DFT results

With MACE-MPA-0 (machine-learned potential), we obtain for SrTi3O6 (P4/mmm) a lowest optical phonon at the zone centre (negative if imaginary) of -185.7 cm⁻¹.